{"compound": "HCOOH(ads) → COOH(ads) + H(ads) on Ir(111) at a CO precoverage of 3.9 nm⁻²", "system": "1.03 nm² cell", "method": "RPBE//rev-vdW-DF2", "reverse activation barrier from the separately adsorbed products [eV]": 1.19, "energy of the transition state less that on the clean surface, both relative to the gas [eV]": 0.35}
{"compound": "elementary step SiCl2* → SiCl* + Cl* on the Si termination of Mo3Si(110) at 8.9 nm⁻² C precoverage", "system": "1.35 nm² cell", "method": "rev-vdW-DF2", "remark": "this method missed its lab check on clean surfaces' barriers; the surface itself rearranges; the layer rearranges into a higher form than its reference, and a lower one may exist; the saddle has no imaginary mode on a rigid slab; may include a further rebuilding of the surface", "reverse activation barrier from the separately adsorbed products [eV]": 0.65}